{"formula": "amorphous InGaZnO4 cooled from the melt at 270 K/ps", "case": "Zn atom (bonded to 5 O at 1.97 to 2.26 Å), defect-free, melt-quenched sample 8", "xc": "HSE06 on r²SCAN geometries", "remark": "such values missed their lab check; a learned potential made the glass", "quadrupole coupling C_Q of ⁶⁷Zn [MHz]": 20.2}